Calculated properties

formula; system; functional; remark; lower limit of log10 of the uptake rate on Cu(111) over that on SiO2 (250 °C); upper limit of log10 of the uptake rate on Cu(111) over that on SiO2 (250 °C)
bare Cu(111) surface relative to amorphous SiO2 with 4.1 OH nm⁻²; "initial uptake of AlCl3 after the inhibitor (dimethylamino)trimethylsilane (100 Pa; a layer with a one-molecule gap in each cell wherever it stays), precursor at 10 Pa"; transition-state theory on r2SCAN+rVV10 (no better than guessing on published processes); "this method missed its lab check on sticking probabilities; first steps on ideal surfaces, not a film's selectivity; one patch of a glass that a learned potential made; the limits are for a further step that takes 1 s or no time; the reference surface relaxed to a lower form; the slab has a lower form; this approach missed its lab check on selectivity; uptake on Cu(111) may be too high; uptake on SiO2 may be too high"; -1.7; 0.0